Computed values

r2SCAN run on PdRbIO6 (space group P312, No. 149) finished: electrons per atom (filled shells, Rb 4p) = 6.0, band centre from the valence band top (filled shells, Rb 4p) = -8.28 eV, electrons per atom (filled shells, Pd 4d) = 7.9, band centre from the valence band top (filled shells, Pd 4d) = -3.43 eV, electrons per atom (filled shells, I 5p) = 1.5, band centre from the valence band top (filled shells, I 5p) = -6.21 eV
r²SCAN+rVV10 run on InHgCsBr4 (space group C2/m, No. 12) finished: electrons per atom (filled shells, Cs 5p) = 6.0, band centre from the valence band top (filled shells, Cs 5p) = -7.79 eV, electrons per atom (filled shells, Hg 5d) = 10, band centre from the valence band top (filled shells, Hg 5d) = -4.42 eV, electrons per atom (filled shells, In 5s) = 0.9, band centre from the valence band top (filled shells, In 5s) = -6.90 eV
r²SCAN+U run on Nb2Co2O7 (space group C2/m, No. 12) finished: electrons per atom (filled shells, Co 3d) = 7.1, band centre from the valence band top (filled shells, Co 3d) = -2.61 eV, electrons per atom (filled shells, Nb 4d) = 2.6, band centre from the valence band top (filled shells, Nb 4d) = -4.30 eV, electrons per atom (filled shells, O 2p) = 4.9, band centre from the valence band top (filled shells, O 2p) = -3.12 eV
r2SCAN run on IrRh5Mg6 (space group Immm, No. 71) finished: electrons per atom (filled shells, Rh 4d) = 8.8, band centre from the Fermi level (filled shells, Rh 4d) = -1.72 eV, electrons per atom (filled shells, Ir 5d) = 8.6, band centre from the Fermi level (filled shells, Ir 5d) = -1.87 eV